{"compound": "amorphous HfO2 with 6.7 OH/nm²", "system": "reaction HfCl4 → HfCl3* + Cl* at a full inhibitor layer of butyltrihydroxysilane (bound by Si(nBu)(OH)3 + OH* → SiC4H11O3* + H2O; 4.2 per nm²), less one molecule per cell,, 1.19 nm² cell, gas at 10 Pa", "method": "transition-state theory on rev-vdW-DF2//r2SCAN+rVV10", "remark": "not checked against measurements; from a constrained structure, not a true saddle; one patch of a glass that a learned potential made; other bonds change too; the inhibitors move aside, over an unknown barrier; the product can fall back, so it assumes a further step that takes 1 s; the reference layer relaxed to a lower form; the top may be a constrained point on the way into the layer; with estimated vibrations", "log₁₀ of the net reaction rate per surface site (s⁻¹) at 150 °C, side reactions ignored": -2.5, "log₁₀ of the net reaction rate per surface site (s⁻¹) at 250 °C, side reactions ignored": -2.3, "log₁₀ of the net reaction rate per surface site (s⁻¹) at 350 °C, side reactions ignored": -3.8}
{"compound": "clean (100) surface of TiN", "system": "reaction ZnEt2 → ZnEt* + Et* (ZnEt2 = diethylzinc) at a full inhibitor layer of aniline (bound by aniline → C6H6N* + ½ H2; 4.5 per nm²), less one molecule per cell,, 1.78 nm² cell, gas at 10 Pa", "method": "transition-state theory on rev-vdW-DF2//r2SCAN+rVV10", "remark": "not checked against measurements; its electronic state is in doubt; with estimated vibrations", "activation energy for reaction out of the adsorbed state from the Arrhenius equation at 250 °C [eV]": 0.64, "log10 of the forward rate constant from the adsorbed state (s⁻¹) at 250 °C": 7.1, "log10 of the site-normalized forward reaction rate in s⁻¹ at 250 °C, treating the reaction as irreversible": 0.3}